M11-L predicts that Ga5C3N (space group P63mc, No. 186) has an electron effective mass of 0.16 m_e. PET-MAD-S 1.6 (machine-learned potential) gives zinc diphosphide (space group Pna21, No. 33) a lowest optical phonon at the zone centre (negative if imaginary) of 84.15 cm⁻¹. HSE06 gives chromium aluminum scandium nitride (CrAl2ScN) (space group P4/mmm, No. 123) (remark: doubtful: it relaxed to a cell whose proportions differ from the given one's by over 8%) a bulk modulus of 106 GPa. PBEsol gives intermetallic Ni2CuZn (space group C2/m, No. 12) a density of states within about 0.2 eV of the Fermi level of 0.720 states/eV per atom, a mean Fermi velocity of 4.004 10⁵ m/s, a shear modulus (Hill average) of 70.60 GPa, a Young's modulus (Hill average) of 188.0 GPa, a largest spin moment on one atom of 0.044 μB and a Poisson's ratio (Hill average) of 0.332.